First-principles data

Q: What does vdW-DF2 give for ZrCl₄ adsorbed on Ru(0001)-(2×2)-O with 0.25 ML O in hcp hollows (coverage 0.99 per nm², intact)?
A: The shortest interfacial Zr-O bond, adsorbate Zr to substrate O is 2.12 angstrom.

Task: estimate the rev-vdW-DF2//r2SCAN+rVV10 result for HCl on β-Si₃N₄(0001) with surface coverages of 6.0 NH₂/nm² and 6.0 NH/nm² (coverage 0.67 per nm², reacted: split into Cl (unbound) and H (on N), 1 Cl-H bond opened) (remark: not checked against measurements; other products may be lower).
Answer: reactive adsorption energy from the gas (negative if exothermic) -0.95 eV